Na2PH (I4mm) by RPA@r2SCAN → formation energy from the elements -0.45 eV per atom
TaMoCo$_4$ (F-43m) by PBEsol (remark: without LO-TO splitting) → highest Γ-point phonon frequency 397 1/cm
Mg$_2$ScAu (F-43m) by r²SCAN → electronic density of states near the Fermi level (within about 0.2 eV) 0.438 states/eV per atom, average electron speed at the Fermi level 4.185 10⁵ m/s, Drude plasma energy ħω_p averaged over directions 3.220 eV, directionally averaged resistivity–mean free path product 21.98 10⁻¹⁶ Ω m²
CsSbF6 (Fm-3m) by DD-PBE0 → theoretical minimum direct energy gap 13.36 eV
SrCaGe$_2$Se$_4$ (P2/m), +2.4% biaxial strain in the (001) plane by r2SCAN+rVV10 → mean atomic volume 26.0 Å³/atom
MgAg$_2$SnSSe$_3$ (Cm) by MS2 → electron effective mass m* 0.12 m_0
MgHg$_2$O$_3$ (P-3m1) by r²SCAN → mass density 10.31 g cm⁻³, average nearest-neighbor distance ⟨d$_{NN}$⟩ 2.287 angstrom, cell parameter a 3.239 angstrom, lattice constant c 8.388 angstrom, mean distance d$_{avg}$ of the 6 nearest atoms from the Hg site 2.431 angstrom
Ba2SeH2 (P-3m1) by HSE06 → theoretical band gap E$_g$ 2.90 eV